Calculated properties

Formula	Space group	Method	Remark	Heat of formation [eV per atom]
Ti$_{5}$Ta	P$\bar{6}$2m	OFR2	-	0.06
Ta$_{2}$Hf$_{2}$GeSi	P4mm	DFT-r2SCAN	-	-0.26
Ba$_{2}$Rh$_{2}$Zn	R$\bar{3}$m	DFT-PBEsol	-	-0.26
NaSrScF6	P312	DFT-HSE06	-	-3.87
ZrTiTa$_{4}$Mo$_{6}$	C2/m	optB88-vdW	doubtful: it includes the strain energy of another functional's geometry	-0.12
Cd$_{2}$P$_{2}$O$_{7}$	C2/m	DFT-HSE06	-	-2.02
Sr$_{2}$CuO$_{2}$Br	R$\bar{3}$m	DFT-r2SCAN	-	-2.32
MoGaB$_{4}$	Immm	DFT-r2SCAN	-	0.09
SrPdTe	P$\bar{6}$m2	RPA@r2SCAN	doubtful: it includes the strain energy of another functional's geometry	-1.27
NiPtAs4	P21/c	SevenNet-l3i5 (machine-learned potential)	-	-0.40
Ta2NbCo6Ga3	Immm	DFT-HSE06	-	-0.44
In5GaAs3Bi3	P3m1	DFT-HSE06	doubtful: it includes the strain energy of another functional's geometry	-0.15